Calculated properties

We ran PBE+D3 on In4P3As (space group P3m1, #156) (remark: doubtful: it includes the strain energy of another functional's geometry) and found that its formation energy per atom is -0.25 eV per atom. We ran DFT-PBE on the lead bismuth telluride PbBi2Te4 (space group I-4m2, #119) (under 1.5 GPa pressure) and found that its relative change in volume ΔV/V0 is -3.960 %.